Computed values

silicon, W(i) diffusion, path: the lowest for long-range travel, charge 0
functional: DFT-HSE06
remark: a change of spin could lower the barrier; the same calculation in r2SCAN missed its lab check
migration volume (positive if pressure raises the barrier): 16.1 Å³
slope of the migration barrier with tensile biaxial strain in the (001) plane (minimum over orientations): -138 meV/%
slope of the migration barrier with tensile biaxial strain in the (001) plane (maximum over orientations): -95 meV/%
slope of the migration barrier with tensile strain under uniaxial stress along [110] (minimum over orientations): -79 meV/%
slope of the migration barrier with tensile strain under uniaxial stress along [110] (maximum over orientations): -9 meV/%

copper, B(i) diffusion, path: the lowest for long-range travel
functional: RPBE
remark: the same calculation in PBEsol missed its lab check
migration volume (positive if pressure raises the barrier): 1.9 Å³
slope of the migration barrier with tensile biaxial strain in the (111) plane (minimum over orientations): -111 meV/%
slope of the migration barrier with tensile biaxial strain in the (111) plane (maximum over orientations): 73 meV/%
slope of the migration barrier with tensile strain under uniaxial stress along [100] (minimum over orientations): -23 meV/%
slope of the migration barrier with tensile strain under uniaxial stress along [100] (maximum over orientations): 37 meV/%

4H-SiC (space group P63mc), Bi migration by the vacancy mechanism, path: the lowest for long-range travel within one plane, on Si's site, paired with a vacancy of Si, charge +1
functional: DFT-r2SCAN
remark: a rival form or path lies close; not checked against measurements
migration volume (positive if pressure raises the barrier): 11.6 Å³

hcp Ru (space group P63/mmc), B migration by the interstitial mechanism, path: the lowest for long-range travel along one line
functional: RPBE
remark: the same calculation in PBEsol missed its lab check
migration volume (positive if pressure raises the barrier): 2.2 Å³
slope of the migration barrier with tensile biaxial strain in the (001) plane: -283 meV/%
slope of the migration barrier with tensile strain under uniaxial stress along [100]: -105 meV/%

monoclinic gallium(III) oxide, Mn(i) diffusion, path: the lowest for long-range travel along one line, charge +2
functional: DFT-PBEsol
remark: a rival form or path lies close; not checked against measurements
migration volume (positive if pressure raises the barrier): -3.4 Å³